Pr6OsBr10 (space group P-1) by r2SCAN+rVV10 -> mean electron effective mass 1.87 electron masses